Simulation summary

1. Sr₂ZnNpS₅ (Cmc2₁): DFT-r2SCAN dNN(Zn–S) 2.25 Å, dNN(Np–S) 2.63 Å, dNN(Sr–S) 2.96 Å